Q: What does LDA give for a neutral Mo interstitial in Mo2S3Te [P3m1] (24-atom cell) (remark: doubtful: the moment doesn't fit the electron count, so bands are partly filled on this k-mesh)?
A: The total magnetic moment per cell is 0.709 μB and the highest spin magnetic moment among all atomic sites is 0.274 μB.

Task: estimate the PBE+D3(BJ) result for a neutral F vacancy (5-fold site) in Li6MgF8 [Fm-3m] (30-atom cell).
Answer: total magnetic moment per cell 1 μB and highest spin magnetic moment among all atomic sites 0.065 μB

Task: estimate the PBE result for a neutral missing zinc atom (v_Zn) in tetragonal SnZnCu2S4 [I-4] (periodic cell with 32 atoms) (remark: doubtful).
Answer: total magnetic moment per cell 0.476 μB and highest spin magnetic moment among all atomic sites 0.038 μB

Q: What does PBEsol give for Si substituting for Sc in a sheet of ScTeCl (under +1% of biaxial strain in its plane, 25% Si) (remark: doubtful: the moment doesn't fit the electron count, so bands are partly filled on this k-mesh)?
A: The total magnetic moment per cell is 0.875 μB and the highest spin magnetic moment among all atomic sites is 0.194 μB.

Task: estimate the PBEsol result for a neutral missing titanium atom (v_Ti) in monoclinic TiBaO3 [Pm] (periodic cell with 30 atoms).
Answer: total magnetic moment per cell 4 μB and highest spin magnetic moment among all atomic sites 0.379 μB

Q: What does PBE give for a neutral missing zinc atom (v_Zn) in Zn2SiO4 phase II (periodic cell with 28 atoms)?
A: The total magnetic moment per cell is 2 μB and the highest spin magnetic moment among all atomic sites is 0.208 μB.

Task: estimate the r2SCAN+rVV10 result for a neutral oxygen interstitial (O_i) in cubic TiSrO3 [Pm-3m] (periodic cell with 40 atoms).
Answer: total magnetic moment per cell 2 μB and highest spin magnetic moment among all atomic sites 1.178 μB

Task: estimate the PBE result for a neutral missing fluorine atom (v_F) (site 2 of 4) in monoclinic BiTlF4 [P21] (periodic cell with 24 atoms).
Answer: total magnetic moment per cell 1 μB

Q: What does PBE+D3(BJ) give for a neutral In vacancy (site 4 of 4) in Al2In2GaP5 [Pm] (40-atom cell) (remark: doubtful: the moment doesn't fit the electron count, so bands are partly filled on this k-mesh)?
A: The total magnetic moment per cell is 0.569 μB and the highest spin magnetic moment among all atomic sites is 0.204 μB.

Task: estimate the r2SCAN+D3(BJ) result for an arsenic atom occupying an oxygen lattice site (As_O) (site 3 of 3) in orthorhombic Ta2O5 [Cmmm] (1 of 20 replaced).
Answer: total magnetic moment per cell 1 μB and highest spin magnetic moment among all atomic sites 0.380 μB

Task: estimate the vdW-DF-cx result for a silicon atom occupying an aluminum lattice site (Si_Al) (site 2 of 4) in trigonal Al4Se3S [P3m1] (1 of 16 replaced) (remark: doubtful).
Answer: total magnetic moment per cell 0.109 μB and highest spin magnetic moment among all atomic sites 0.019 μB

Q: What does PBE+D3(BJ) give for a phosphorus atom occupying a selenium lattice site (P_Se) (next to 1 As and 2 Hg) in hexagonal Hg3AsSe4I [P63mc] (1 of 16 replaced)?
A: The total magnetic moment per cell is 1 μB and the highest spin magnetic moment among all atomic sites is 0.148 μB.

Task: estimate the WC result for a titanium atom occupying an indium lattice site (Ti_In) (site 2 of 2) in tetragonal AlGaIn2N4 [I-4] (1 of 8 replaced) (remark: doubtful).
Answer: total magnetic moment per cell 0.185 μB and highest spin magnetic moment among all atomic sites 0.175 μB

Task: estimate the PBE result for a neutral missing chromium atom (v_Cr) in trigonal CrLiAsBr [P3m1] (periodic cell with 36 atoms).
Answer: total magnetic moment per cell 21 μB and highest spin magnetic moment among all atomic sites 2.897 μB

Q: What does PBE give for a neutral missing silicon atom (v_Si) in tetragonal HfSiO4 [I41/amd] (periodic cell with 36 atoms)?
A: The total magnetic moment per cell is 4 μB and the highest spin magnetic moment among all atomic sites is 0.760 μB.

Task: estimate the LDA result for a neutral missing germanium atom (v_Ge) (site 2 of 7) in orthorhombic Ge7Si [Pmn21] (periodic cell with 32 atoms).
Answer: total magnetic moment per cell 0.000 μB and highest spin magnetic moment among all atomic sites 0.000 μB

Q: What does r2SCAN+rVV10 give for an antimony atom occupying a titanium lattice site (Sb_Ti) (site 1 of 2) in orthorhombic Ti2ZrHfO8 [Imm2] (1 of 6 replaced) (remark: doubtful)?
A: The total magnetic moment per cell is 0.333 μB and the highest spin magnetic moment among all atomic sites is 0.090 μB.

Task: estimate the PBEsol result for a hafnium atom occupying a lanthanum lattice site (Hf_La) in rhombohedral RuLaSr2O6 [R-3] (1 of 4 replaced) (remark: not the ground state; doubtful).
Answer: total magnetic moment per cell 11 μB

Task: estimate the PBE result for an arsenic atom occupying an oxygen lattice site (As_O) (site 2 of 3) in orthorhombic Ti3ZrO8 [C222] (1 of 24 replaced) (remark: doubtful).
Answer: total magnetic moment per cell 0.999 μB

Q: What does PBE give for Fe substituting for Zn (site 1 of 2) in MgZnO2 [P3m1] (1 in 8) (remark: doubtful: the moment doesn't fit the electron count, so bands are partly filled on this k-mesh)?
A: The total magnetic moment per cell is 4.205 μB and the highest spin magnetic moment among all atomic sites is 3.664 μB.

Task: estimate the SCAN result for a vanadium atom occupying a tin lattice site in triclinic Sn2Cd2GeO8 [P-1] (1 of 4 replaced).
Answer: total magnetic moment per cell 1 μB and highest spin magnetic moment among all atomic sites 1.008 μB

Q: What does PBE+D3 give for a neutral missing aluminum atom (v_Al) (next to 1 Al and 3 Se) in rhombohedral Al2SeS [R3m] (periodic cell with 28 atoms) (remark: doubtful: the moment doesn't fit the electron count, so bands are partly filled on this k-mesh)?
A: The total magnetic moment per cell is 0.758 μB and the highest spin magnetic moment among all atomic sites is 0.059 μB.

Task: estimate the PBE result for a palladium atom occupying a cobalt lattice site (Pd_Co) in tetragonal NiCoHfSi2 [I-4m2] (1 of 5 replaced) (remark: doubtful).
Answer: total magnetic moment per cell 2.818 μB

Q: What does PBE give for a nitrogen atom occupying an oxygen lattice site (N_O) (site 3 of 3) in orthorhombic GeSi3O8 [Cmmm] (1 of 32 replaced)?
A: The total magnetic moment per cell is 1 μB and the highest spin magnetic moment among all atomic sites is 0.910 μB.

Q: What does LDA give for a barium atom occupying an yttrium lattice site (Ba_Y) (site 1 of 3) in rhombohedral ScY3O6 [R3] (1 of 9 replaced)?
A: The total magnetic moment per cell is 1 μB and the highest spin magnetic moment among all atomic sites is 0.167 μB.

Q: What does BLYP give for a tin atom occupying a scandium lattice site (Sn_Sc) in rhombohedral Sc2O3 [R-3c] (25% Sn doping) (remark: doubtful: the moment doesn't fit the electron count, so bands are partly filled on this k-mesh)?
A: The total magnetic moment per cell is 0.760 μB and the highest spin magnetic moment among all atomic sites is 0.240 μB.

Task: estimate the revPBE+D3(BJ) result for a neutral In vacancy (site 1 of 3) in In3GaN4 [P3m1] (32-atom cell).
Answer: total magnetic moment per cell 2.933 μB and highest spin magnetic moment among all atomic sites 0.247 μB

Task: estimate the PBE+U result for a silicon atom occupying a phosphorus lattice site (Si_P) (site 1 of 2) in triclinic MnAgPO4 [P-1] (1 of 4 replaced).
Answer: total magnetic moment per cell 19 μB and highest spin magnetic moment among all atomic sites 4.610 μB

Q: What does PBE give for a boron atom occupying a carbon lattice site (B_C) in orthorhombic LiC [Immm] (1 of 16 replaced)?
A: The total magnetic moment per cell is 1 μB and the highest spin magnetic moment among all atomic sites is 0.137 μB.

Q: What does r²SCAN give for a silicon atom occupying an aluminum lattice site (Si_Al) (site 1 of 3) in trigonal Al3InN4 [P3m1] (1 of 12 replaced) (remark: doubtful)?
A: The total magnetic moment per cell is 0.125 μB and the highest spin magnetic moment among all atomic sites is 0.016 μB.

Task: estimate the r²SCAN result for a neutral missing gallium atom (v_Ga) (site 2 of 3) in trigonal Ga3In3As5Sb [P3m1] (periodic cell with 36 atoms) (remark: doubtful: the moment doesn't fit the electron count, so bands are partly filled on this k-mesh).
Answer: total magnetic moment per cell 0.771 μB and highest spin magnetic moment among all atomic sites 0.049 μB

Q: What does PBE give for a silicon atom occupying an antimony lattice site (Si_Sb) in pyrargyrite (Ag3SbS3) (1 of 4 replaced)?
A: The total magnetic moment per cell is 0.999 μB and the highest spin magnetic moment among all atomic sites is 0.217 μB.